Computed values

compound & case & functional & remark & result \\
\hline
Ta at the [1-10]-tilt Σ11 (332) symmetric grain boundary in fcc Cu & solute coverage of 0.83 nm⁻² & RPBE & the same calculation in r2SCAN missed its lab check & segregation energy from its most stable site in bulk Cu (negative if bound) (most stable site) -0.30 eV \\
interphase-boundary diffusion of Ru along coincidence-matched Cu(111)/N-terminated WC-prototype TaN(0001) & 4:3 supercell match, relative rotation 30°, with the strain (-0.6% and -0.6%) applied to TaN & DFT-PBEsol & the same calculation in r2SCAN missed its lab check; an idealized interface & segregation energy from its most stable site in bulk Cu (negative if bound) -0.31 eV \\